DFT results

crystal & system & theory & remark & shortest Al-Ru distance from the antisite atom [Å] & shortest Al-Al distance from the antisite atom [Å] & Bader charge of the Al antisite atom [e] & Voronoi volume of the Al antisite atom [Å³] \\
\hline
Al_Sc at the Al$_{3}$Sc(111)//Ru(0001) CSL interface & most stable site, one antisite atom per 0.87 nm², matched at 3:13 surface cells, rotated by 16.1°, Ru strained by 2.7% and 2.7% & DFT-r2SCAN & an idealized interface, with no sites tried inside the Ru & 2.58 & 2.83 & 1.29 & 15.6 \\